DFT results

According to r2SCAN+SOC, RuZr₂Si₂ (Immm) (+1% uniaxial strain along [001], other dimensions held) has a DOS near E_F (about ±0.2 eV) of 0.519 states/eV per atom, a strain energy per atom of 1.668 meV/atom and a uniaxial stress (+ tensile, − compressive) of 3.146 GPa.
According to GGA-PBEsol, HfSr₂O₄ (Pbam) has a calculated min. direct gap of 3.403 eV.
At the GGA-PBEsol level, Al₅N₂P₂As (Imm2) (on the lattice of Ga5N2P2As) shows a lowest ω_opt(Γ) (< 0 if imaginary) of 87.32 cm⁻¹.
According to GGA-PBEsol, MgBa₂S₂Cl₂ (I4/mmm) has a volume of 26.9 Å³ per atom.
At the TASK level, InAl2N3 (P-3m1) (at 6 GPa) shows a calculated VBM–CBM gap of 4.09 eV.
According to GGA-PBEsol, GaCdAsS (R3m) (+2% biaxial strain in the (0001) plane) has a strain energy per atom of 6.078 meV/atom and a half-trace of the in-plane stress tensor (compression negative) of 2.393 GPa.
According to vdW-DF3-opt2, Nb₃C₂ (P3̄m1) has a volume of 12.9 Å³ per atom.
According to rev-vdW-DF2, rutile-type iridium(IV) oxide has a lowest ω_opt(Γ) (< 0 if imaginary) of 182.9 cm⁻¹.
At the GGA-PBEsol level, ScKC₂O₆ (R3̄) shows an E_form of -2.19 eV atom⁻¹.
According to evGW0@r2SCAN, Hg₄Pb₂Se₃S₃ (P1) (+3% biaxial strain in the (001) plane) has a calculated min. direct gap of 2.181 eV.
According to HISS+SOC, PbHfSr₄O₈ (P2/m) (+6.75% shear strain between [001] and [010]) has a calculated VBM–CBM gap of 4.27 eV.
According to r²SCAN, AlSiP (P3m1) (-3% biaxial strain in the (0001) plane) has a lowest ω_opt(Γ) (< 0 if imaginary) of 97.22 cm⁻¹, a Tr(κ_L)/3 at 300 K of 92.60 W/m·K, a lattice thermal conductivity perpendicular to the c axis at 300 K of 96.05 W/m·K, a phonon thermal conductivity along the c-axis at 300 K of 85.72 W/m·K and an orientation-averaged phonon thermal conductivity at 300 K for isotopically pure material of 93.76 W/m·K.